Computed values

formula & symmetry & method & resistivity–mean free path product along the worst axis [×10⁻¹⁶ Ω m²] \\
\hline
Ba5Ag2Au & C2/c & r2SCAN & 69.6 \\